Calculated properties

Compound	Case	Theory	Remark	Result
Sc-doped wurtzite GaN with Sc on 8.33% of cation sites	(0001) film, in-plane biaxial strain -2%, a single quasi-random Ga₄₄Sc₄N₄₈ configuration, best (lowest) unconstrained path found for reversing P in 48 f.u.	DFT (PBEsol)	not checked against measurements	polarization switching barrier 111.6 meV per formula unit
polar orthorhombic (Pca21) HfO2 with Sc on 12.5% of the cation sites and Nb on 12.5% of the cation sites	stress-free, one quasi-random Hf24Sc4Nb4O64 cell, uniform polarization reversal through the tetragonal structure	DFT (LDA)	not checked against measurements	polarization switching barrier 74.5 meV per formula unit; end-point energy difference of the switching path (final minus initial) at fixed dopant arrangement -0.8 meV per formula unit; Ps = ΔP/2 along the c axis 58.5 μC/cm2
polar orthorhombic (Pca21) Hf₀.₅Zr₀.₅O₂ with Bi on 18.8% of the cation sites and compensating vacancies on 4.69% of the O sites	fully relaxed, one Hf₁₃Zr₁₃Bi₆O₆₁ SQS, lowest unconstrained polarization switching pathway found for 32 f.u.	r2SCAN+rVV10	not checked against measurements	polarization switching barrier 47.3 meV per formula unit
polar orthorhombic (Pca21) ZrO₂ with Fe on 6.25% of the cation sites and compensating vacancies on 1.56% of the O sites	fully relaxed, one Zr₃₀Fe₂O₆₃ SQS, lowest unconstrained polarization switching pathway found for 32 f.u.	HSE06 on r2SCAN+rVV10 geometries	not checked against measurements	polarization switching barrier 25.5 meV per formula unit
polar orthorhombic (Pca21) Hf₀.₅Zr₀.₅O₂ with Gd on 6.25% of the cation sites and compensating vacancies on 1.56% of the O sites	(001)-oriented film at -1% epitaxial strain, biaxial, one Hf₁₅Zr₁₅Gd₂O₆₃ special quasirandom structure, uniform switching through the Pbcm phase, oxygen ions passing through the cation planes	HSE06 on r2SCAN+rVV10 geometries	not checked against measurements	polarization switching barrier 167.7 meV per formula unit
polar o-ZrO₂ with 6.25% of the cations replaced by Sn	fully relaxed, one Zr₃₀Sn₂O₆₄ SQS, lowest unconstrained polarization switching pathway found for 32 f.u.	DFT (r2SCAN)	not checked against measurements; the saddle is unconfirmed	polarization switching barrier 32.4 meV per formula unit
polar orthorhombic (Pca21) Hf₀.₅Zr₀.₅O₂ with La on 6.25% of the cation sites and compensating vacancies on 1.56% of the O sites	(111) layer under equibiaxial strain of -1%, one Hf₁₅Zr₁₅La₂O₆₃ special quasi-random cell, domain-wall-free switching with interchange of spacer and polar sublayers	DFT (PBEsol)	not checked against measurements	polarization switching barrier 49.0 meV per formula unit; end-point energy difference of the switching path (final minus initial) at fixed dopant arrangement 29.5 meV per formula unit; Ps = ΔP/2 along the c axis 49.0 μC/cm2
polar orthorhombic HfO₂ (space group Pca2₁)	biaxial strain -1% in the (101) film plane, domain-wall-free switching along the path that swaps polar and spacer layers	DFT (r2SCAN)	not checked against measurements	polarization switching barrier 46.1 meV per formula unit; Ps = ΔP/2 along the c axis 54.1 μC/cm2
ZrO₂ (polar orthorhombic, No. 29) doped with Al on 6.25% of cation sites and F on 3.12% of anion sites	σ = 0, Zr₃₀Al₂O₆₂F₂ SQS (one configuration), homogeneous P reversal through P4_2/nmc	r2SCAN+rVV10	not checked against measurements	polarization switching barrier 42.5 meV per formula unit; end-point energy difference of the switching path (final minus initial) at fixed dopant arrangement 26.5 meV per formula unit; Ps = ΔP/2 along the c axis 44.3 μC/cm2
polar orthorhombic (Pca21) ZrO₂ with Al on 6.25% of the cation sites and compensating vacancies on 1.56% of the O sites	(111) film, in-plane biaxial strain +2%, a single quasi-random Zr₃₀Al₂O₆₃ configuration, best (lowest) unconstrained path found for reversing P in 32 f.u.	DFT (PBEsol)	not checked against measurements; the polar phase is strongly distorted	polarization switching barrier 56.0 meV per formula unit
polar orthorhombic ZrO₂ (space group Pca2₁)	film orientation (111), +3% biaxial strain, lowest unconstrained path located for switching 32 formula units	r2SCAN+rVV10	not checked against measurements	polarization switching barrier 11.1 meV per formula unit
polar orthorhombic (Pca21) Hf₀.₅Zr₀.₅O₂ with Al on 6.25% of the cation sites and compensating vacancies on 1.56% of the O sites	(001)-oriented film at -1% epitaxial strain, biaxial, one Hf₁₅Zr₁₅Al₂O₆₃ special quasirandom structure, uniform switching through the Pbcm phase, oxygen ions passing through the cation planes	DFT (PBEsol)	not checked against measurements	polarization switching barrier 135.6 meV per formula unit; end-point energy difference of the switching path (final minus initial) at fixed dopant arrangement 11.7 meV per formula unit; Ps = ΔP/2 along the c axis 70.6 μC/cm2